Simulation summary

- an O vacancy near the interface of amorphous Al2O3 on amorphous In3GaZn2O8, 1.4 Å into the amorphous Al2O3 from interface 2, at a site bonded to 3 Al: HISS (remark: one site in one model; a metastable level in HSE06; includes a wider rearrangement of the stack; not converged with the cell's size; the same calculation in HSE06 missed its lab check) transition level above valence band of amorphous In3GaZn2O8 (+1/0) 2.73 eV
- N_O near the a-HfO₂/a-In₃GaZn₂O₈ interface, 6.4 Å into the a-In₃GaZn₂O₈ from interface 1: TASK (remark: one site in one model; a metastable level in HSE06; the glass itself may hold the carrier; the same calculation in HSE06 missed its lab check) transition level above valence band of amorphous In3GaZn2O8 (0/-1) 0.81 eV